Computed values

Within HSE06+D3, C7H4BrNS (space group P21) (at 1.5 GPa) is found to have a calculated bandgap energy of 3.2 eV.